DFT results

LAK on r2SCAN geometries predicts that an In atom (bonded to 6 O; 2.67 Å from the defect) at an O vacancy holding one H (charge +1; as H on metal; the missing O was bonded to 2 In and 1 Ga; nearest metals Ga at 1.9 Å, In at 2.1 Å, In at 2.7 Å, In at 3.3 Å and In at 3.5 Å) in indium gallium oxide (amorphous, 2 In per 1 Ga) (remark: such values missed their lab check, which had only other elements; a learned potential made the glass) has a quadrupole coupling C_Q of ¹¹⁵In of -304 MHz. HSE06 on r2SCAN geometries predicts that an In atom (bonded to 4 O; 3.70 Å from the defect) at an O vacancy holding two H (charge 0; as two H on metals; the missing O was bonded to 4 In; nearest metals In at 1.7 Å, In at 2.4 Å, In at 2.4 Å, In at 2.8 Å and Zn at 3.7 Å) in indium zinc oxide (amorphous, 2 In per 1 Zn) (remark: such values missed their lab check, which had only other elements; a learned potential made the glass; includes a lasting rearrangement of the glass) has a quadrupole coupling C_Q of ¹¹⁵In of 342 MHz. r²SCAN gives an In atom (bonded to 5 O; to 6 O without the defect; 3.31 Å from the defect) at an O vacancy holding two H (charge +2; as one H on metal and a hydroxyl; the missing O was bonded to 4 In; nearest metals In at 2.1 Å, In at 2.5 Å, In at 2.6 Å, In at 3.1 Å and In at 3.7 Å) in amorphous oxide with a metal composition of In:Ga:Zn = 3:1:1 (remark: such values missed their lab check, which had only other elements; a learned potential made the glass) a quadrupole coupling C_Q of ¹¹⁵In of 210 MHz and a field-gradient asymmetry η of 0.67. LAK on r2SCAN geometries gives an In atom (bonded to 6 O; 3.06 Å from the defect) at interstitial H (charge +1; as a hydroxyl; nearest metals Ga at 2.5 Å, In at 2.6 Å, In at 2.9 Å, In at 3.0 Å and In at 3.1 Å) in indium gallium oxide (amorphous, 3 In per 1 Ga) (remark: such values missed their lab check, which had only other elements; a learned potential made the glass) a quadrupole coupling C_Q of ¹¹⁵In of 108 MHz.